DFT results

When Fe5Ir [C2/m] is calculated with PBEsol+SOC, the density of states within about 0.2 eV of the Fermi level is 0.771 states/eV per atom, the largest spin moment on one atom is 2.572 μB and the largest orbital moment on one atom, in size is 0.093 μB.
We ran HISS+SOC on Hf1 In4 Ta1 [P4/mmm] ((001) biaxial strain, ε = -2%) and found that its density of states within about 0.2 eV of the Fermi level is 0.314 states/eV per atom, its energy relative to the unstrained cell is 12.05 meV/atom and its mean in-plane stress, positive in tension is -4.657 GPa.
We ran vdW-DF3-opt2 on Ba2 Cd1 Ni1 [R3m] and found that its density of states within about 0.2 eV of the Fermi level is 0.849 states/eV per atom and its mean Fermi velocity is 3.005 10⁵ m/s.
We ran BLYP on In5 P1 Sb4 [R3m] ((0001) biaxial strain, ε = +1.5%) and found that its density of states within about 0.2 eV of the Fermi level is 0.085 states/eV per atom, its energy relative to the unstrained cell is 3.536 meV/atom and its mean in-plane stress, positive in tension is 0.979 GPa.
When BaCa2Al [P4/mmm] is calculated with vdW-DF-cx, the density of states within about 0.2 eV of the Fermi level is 1.148 states/eV per atom and the mean Fermi velocity is 3.153 10⁵ m/s.
We ran PBEsol on Ag3 Au2 Mg3 [P-62m] and found that its density of states within about 0.2 eV of the Fermi level is 0.293 states/eV per atom, its shear modulus (Hill average) is 32.62 GPa, its Young's modulus (Hill average) is 86.79 GPa, its elastic constant C11 is 143.9 GPa, its elastic constant C12 is 74.01 GPa and its elastic constant C13 is 67.33 GPa.
We ran r2SCAN+SOC on Cu1 Ga1 Zn2 [Pmm2] and found that its density of states within about 0.2 eV of the Fermi level is 0.218 states/eV per atom and its mean Fermi velocity is 10.21 10⁵ m/s.
We ran PBEsol on Ag1 Ba1 Cd2 Zn1 [I4mm] and found that its density of states within about 0.2 eV of the Fermi level is 0.637 states/eV per atom.
When Al1 Ni1 Sc2 [P4/mmm] is calculated with AM05, the density of states within about 0.2 eV of the Fermi level is 0.607 states/eV per atom and the mean Fermi velocity is 3.192 10⁵ m/s.
We ran r2SCAN on Ga3 Ru1 Zn2 [R-3m] and found that its density of states within about 0.2 eV of the Fermi level is 0.229 states/eV per atom, its Drude plasma energy (mean over directions) is 4.135 eV, its Drude plasma energy (in the basal plane) is 4.237 eV, its Drude plasma energy (along c) is 3.924 eV, its resistivity times mean free path, ρλ (mean over directions) is 19.58 10⁻¹⁶ Ω m² and its resistivity times mean free path, ρλ (in the basal plane) is 18.77 10⁻¹⁶ Ω m².
We ran HSE06 on Ce1 Ir1 Pt1 [Imma] and found that its density of states within about 0.2 eV of the Fermi level is 0.777 states/eV per atom.
We ran r2SCAN on GaAl3NAs3 [R3m] and found that its density of states within about 0.2 eV of the Fermi level is 0.054 states/eV per atom.
When Hg2 Rh3 Sb1 [P-3m1] is calculated with HSE12s+SOC, the density of states within about 0.2 eV of the Fermi level is 0.524 states/eV per atom.
We ran PBEsol on Ca1 La1 Mg1 O6 W1 [Cm] and found that its density of states within about 0.2 eV of the Fermi level is 0.478 states/eV per atom, its shear modulus (Hill average) is 47.26 GPa, its Young's modulus (Hill average) is 127.5 GPa, its Poisson's ratio (Hill average) is 0.348, its longitudinal speed of sound in a polycrystal is 5.795 km/s and its transverse speed of sound in a polycrystal is 2.794 km/s.
We ran TM on alpha-Ti [P63/mmc] (+1.2% biaxial strain in the (10-10) plane) and found that its density of states within about 0.2 eV of the Fermi level is 1.070 states/eV per atom, its mean Fermi velocity is 2.788 10⁵ m/s, its energy relative to the unstrained cell is 2.315 meV/atom and its mean in-plane stress, positive in tension is 2.372 GPa.
When Ga1 Pd2 Zr1 [Fm-3m] is calculated with HSE12, the density of states within about 0.2 eV of the Fermi level is 0.484 states/eV per atom and the mean Fermi velocity is 5.027 10⁵ m/s.